Calculated properties

[PBEsol+DMFT] rhombohedral Ni3C, F_C defect, substituted fraction x = 1/8: largest paramagnetic-state d-shell local moment at long times = 0.200 μ_B, largest instantaneous d-shell magnetic moment = 1.054 μ_B